First-principles data

compound  system  theory  remark  log10 of the forward rate constant in s⁻¹ (200 °C)  log10 of the forward rate constant in s⁻¹ (300 °C)  log10 of the forward rate constant in s⁻¹ (400 °C)
surface reaction (CH3)3CNH2* → CH3C(CH2)(CH3)NH2* + H* over Ru(0001) in the presence of 2.5 adsorbed acac groups per nm²  1.59 nm² cell, acac: acetylacetonate  harmonic transition-state theory on r2SCAN+rVV10//rev-vdW-DF2  the same calculation in rev-vdW-DF2 missed its lab check on clean surfaces' barriers; may be too fast, as any rise to the separated fragments isn't counted  8.1  8.9  9.4